NbRbTeO₆ in Ima2, no. 46 by DFT (r2SCAN) => formation energy per atom -2.1 eV per atom
Al₂Ga₃Zn₃CdCsTe₃Se₉ in P1, no. 1 by r2SCAN+rVV10 => formation energy per atom -0.8 eV per atom
V₁₂BeCa₃O₃₂ in P1, no. 1 by r2SCAN+U => formation energy per atom -2.5 eV per atom
Ba₂SiSe₄ in Pnma, no. 62 by r2SCAN+rVV10 => formation energy per atom -1.7 eV per atom
Ir₂LuB₂ in I4/mmm, no. 139 by DFT (PBEsol) => formation energy per atom -0.7 eV per atom
CsAsSeS₅ in P2₁/m, no. 11 by r2SCAN+rVV10 => formation energy per atom -0.4 eV per atom
In₈CsAs₇Te₂ in P-4m2, no. 115 by DFT (r2SCAN) => formation energy per atom -0.5 eV per atom
Al₂Sr₂O₅ in Pbam, no. 55 by DFT (r2SCAN) => formation energy per atom -3.2 eV per atom
NiTiN2 in I-42d by DFT (r2SCAN) => formation energy per atom -0.8 eV per atom
Na₆SbP in I4₁/amd, no. 141 by r2SCAN+rVV10 => formation energy per atom -0.5 eV per atom
Al₁₇Zn₆LiTe₃₂ in P-4, no. 81 by hybrid DFT (HSE06) => formation energy per atom -0.6 eV per atom
Co₂PaSi₂ in I4/mmm, no. 139 by DFT (r2SCAN) => formation energy per atom -0.7 eV per atom
InZn₃Cd₃MgLiS₉ in Pm, no. 6 by r2SCAN+rVV10 => formation energy per atom -1.0 eV per atom
wurtz-stannite MgCu₂SiS₄ by DFT (r2SCAN) => formation energy per atom -0.8 eV per atom
BiAc₃Se₃ in R3c, no. 161 by DFT (r2SCAN) => formation energy per atom -2.0 eV per atom
CoFeMoNbSi₂ in Pmn2₁, no. 31 by DFT (r2SCAN) => formation energy per atom -0.5 eV per atom